Calculated properties

* Br6CdCsSc (space group P312): PBEsol elastic tensor component C33 14.30 GPa, elastic tensor component C44 5.08 GPa, VRH Poisson's ratio 0.340, polycrystalline longitudinal sound velocity 2.323 km s⁻¹, speed of sound (shear waves, polycrystal) 1.143 km s⁻¹, Debye temperature from elastic wave velocities 113.8 K
* Nb2Si (space group I4/mcm): r2SCAN elastic tensor component C33 295.4 GPa, elastic tensor component C44 123.8 GPa, VRH Poisson's ratio 0.281, polycrystalline longitudinal sound velocity 6.829 km s⁻¹, speed of sound (shear waves, polycrystal) 3.772 km s⁻¹, Debye temperature from elastic wave velocities 493.9 K
* RhSi2V5 (space group P-4m2): PBEsol elastic tensor component C33 457.6 GPa, elastic tensor component C44 117.5 GPa, VRH Poisson's ratio 0.261, polycrystalline longitudinal sound velocity 7.590 km s⁻¹, speed of sound (shear waves, polycrystal) 4.318 km s⁻¹, Debye temperature from elastic wave velocities 614.9 K
* Ta5Mo2 (space group R-3m): PBEsol elastic tensor component C33 363.1 GPa, elastic tensor component C44 79.77 GPa, VRH Poisson's ratio 0.352, polycrystalline longitudinal sound velocity 4.594 km s⁻¹, speed of sound (shear waves, polycrystal) 2.193 km s⁻¹, Debye temperature from elastic wave velocities 286.2 K
* BCHf2 (space group I4_1/amd): PBEsol elastic tensor component C33 480.4 GPa, elastic tensor component C44 114.8 GPa, VRH Poisson's ratio 0.225, polycrystalline longitudinal sound velocity 5.717 km s⁻¹, speed of sound (shear waves, polycrystal) 3.406 km s⁻¹, Debye temperature from elastic wave velocities 478.7 K
* Ta2Cr (space group P4/nmm): PBEsol elastic tensor component C33 288.0 GPa, elastic tensor component C44 38.36 GPa, VRH Poisson's ratio 0.398, polycrystalline longitudinal sound velocity 4.371 km s⁻¹, speed of sound (shear waves, polycrystal) 1.802 km s⁻¹, Debye temperature from elastic wave velocities 243.2 K
* CuNiSi4 (space group R-3m): PBEsol elastic tensor component C33 161.3 GPa, elastic tensor component C44 17.16 GPa, VRH Poisson's ratio 0.420, polycrystalline longitudinal sound velocity 5.992 km s⁻¹, speed of sound (shear waves, polycrystal) 2.221 km s⁻¹, Debye temperature from elastic wave velocities 312.8 K
* AgGeInO4 (space group I-4): r2SCAN elastic tensor component C33 57.06 GPa, elastic tensor component C44 14.83 GPa, VRH Poisson's ratio 0.404, polycrystalline longitudinal sound velocity 3.918 km s⁻¹, speed of sound (shear waves, polycrystal) 1.570 km s⁻¹, Debye temperature from elastic wave velocities 208.4 K
* LaMg2Pd2 (space group I4/mmm): PBEsol elastic tensor component C33 118.7 GPa, elastic tensor component C44 15.09 GPa, intraband plasma frequency ωp (isotropic average) 4.736 eV, ωp (basal plane) 4.673 eV, ħω_p,c 4.857 eV, direction-averaged resistivity scaling figure of merit (ρ0λ) 14.00 10⁻¹⁶ Ω m²
* Sr2SeF2 (space group I4/mmm): PBEsol elastic tensor component C33 101.9 GPa, elastic tensor component C44 15.47 GPa, VRH Poisson's ratio 0.304, polycrystalline longitudinal sound velocity 4.277 km s⁻¹, speed of sound (shear waves, polycrystal) 2.272 km s⁻¹, Debye temperature from elastic wave velocities 277.6 K
* Ge2NiZr (space group P4/nmm): PBEsol elastic tensor component C33 191.7 GPa, elastic tensor component C44 100.1 GPa, VRH Poisson's ratio 0.255, polycrystalline longitudinal sound velocity 5.547 km s⁻¹, speed of sound (shear waves, polycrystal) 3.179 km s⁻¹, Debye temperature from elastic wave velocities 419.3 K
* Hf4NiAl (space group I422): PBEsol elastic tensor component C33 160.8 GPa, elastic tensor component C44 19.06 GPa, intraband plasma frequency ωp (isotropic average) 2.355 eV, ωp (basal plane) 1.962 eV, ħω_p,c 2.990 eV, direction-averaged resistivity scaling figure of merit (ρ0λ) 17.14 10⁻¹⁶ Ω m²
* Ag2F6RbRh (space group R-3): WC elastic tensor component C33 49.21 GPa, elastic tensor component C44 16.91 GPa, VRH Poisson's ratio 0.360, polycrystalline longitudinal sound velocity 3.571 km s⁻¹, speed of sound (shear waves, polycrystal) 1.669 km s⁻¹, Debye temperature from elastic wave velocities 219.9 K
* BaLa2RuY (space group P4/mmm): PBEsol elastic tensor component C33 70.19 GPa, elastic tensor component C44 15.29 GPa, intraband plasma frequency ωp (isotropic average) 2.906 eV, ωp (basal plane) 2.890 eV, ħω_p,c 2.939 eV, direction-averaged resistivity scaling figure of merit (ρ0λ) 20.84 10⁻¹⁶ Ω m²
* Sr3CaCu2 (space group P4/mmm): PBEsol elastic tensor component C33 42.81 GPa, elastic tensor component C44 13.85 GPa, intraband plasma frequency ωp (isotropic average) 3.553 eV, ωp (basal plane) 3.433 eV, ħω_p,c 3.781 eV, direction-averaged resistivity scaling figure of merit (ρ0λ) 16.74 10⁻¹⁶ Ω m²
* Nb5Ta2 (space group R-3m): PBEsol elastic tensor component C33 230.2 GPa, elastic tensor component C44 53.61 GPa, VRH Poisson's ratio 0.391, polycrystalline longitudinal sound velocity 4.720 km s⁻¹, speed of sound (shear waves, polycrystal) 1.996 km s⁻¹, Debye temperature from elastic wave velocities 258.5 K
* Ba4MgSn (space group P4/mmm): PBEsol elastic tensor component C33 14.60 GPa, elastic tensor component C44 11.15 GPa, VRH Poisson's ratio 0.278
* RuCuGa (space group P4/nmm): PBEsol elastic tensor component C33 196.3 GPa, elastic tensor component C44 102.5 GPa, VRH Poisson's ratio 0.318, polycrystalline longitudinal sound velocity 5.353 km s⁻¹, speed of sound (shear waves, polycrystal) 2.765 km s⁻¹, Debye temperature from elastic wave velocities 392.6 K
* Bi2O2Sr5 (space group P4/mmm): PBEsol elastic tensor component C33 85.92 GPa, elastic tensor component C44 26.08 GPa, VRH Poisson's ratio 0.262, polycrystalline longitudinal sound velocity 3.717 km s⁻¹, speed of sound (shear waves, polycrystal) 2.111 km s⁻¹, Debye temperature from elastic wave velocities 229.8 K
* AlNi4PZn (space group P4/mmm): PBEsol elastic tensor component C33 264.4 GPa, elastic tensor component C44 79.24 GPa, VRH Poisson's ratio 0.335, polycrystalline longitudinal sound velocity 6.133 km s⁻¹, speed of sound (shear waves, polycrystal) 3.056 km s⁻¹, Debye temperature from elastic wave velocities 450.5 K
* Bi2K2MgSr (space group P-4m2): PBE0 elastic tensor component C33 31.14 GPa, elastic tensor component C44 7.31 GPa, VRH Poisson's ratio 0.268, polycrystalline longitudinal sound velocity 2.740 km s⁻¹, speed of sound (shear waves, polycrystal) 1.542 km s⁻¹, Debye temperature from elastic wave velocities 150.0 K
* B6Hf2Y (space group P6/mmm): r2SCAN elastic tensor component C33 428.9 GPa, elastic tensor component C44 233.1 GPa, VRH Poisson's ratio 0.128, polycrystalline longitudinal sound velocity 7.666 km s⁻¹, speed of sound (shear waves, polycrystal) 5.009 km s⁻¹, Debye temperature from elastic wave velocities 745.3 K
* ordered Cd0.8Hg0.2O (space group I4/m): PBEsol elastic tensor component C33 206.5 GPa, elastic tensor component C44 41.34 GPa, VRH Poisson's ratio 0.372, polycrystalline longitudinal sound velocity 4.612 km s⁻¹, speed of sound (shear waves, polycrystal) 2.080 km s⁻¹, Debye temperature from elastic wave velocities 295.9 K
* CoGa5La (space group P4/mmm): r2SCAN elastic tensor component C33 166.5 GPa, elastic tensor component C44 49.41 GPa, VRH Poisson's ratio 0.234, polycrystalline longitudinal sound velocity 4.751 km s⁻¹, speed of sound (shear waves, polycrystal) 2.801 km s⁻¹, Debye temperature from elastic wave velocities 349.6 K